According to PW91, GeInTi2 (space group P6_3/mmc) has an average DOS within approximately ±0.2 eV of the Fermi level of 0.623 states/eV per atom.
According to DFT-r2SCAN, Cu2HfIn (space group Fm-3m) has an average DOS within approximately ±0.2 eV of the Fermi level of 0.295 states/eV per atom and an average vF of 7.888 10⁵ m/s.